Within harmonic transition-state theory on RPBE//rev-vdW-DF2, the reaction MoH(EtCp)* → MoH* + (EtCp)* on Mo(110) (remark: an adsorbate's ring lies on the surface, and has nearly left its metal; the saddle has no imaginary mode on a rigid slab) is found to have a log10 of the forward rate constant in s⁻¹ at 200 °C of 9.9, a log10 of the forward rate constant in s⁻¹ at 300 °C of 10.5 and a log10 of the forward rate constant in s⁻¹ at 400 °C of 10.8.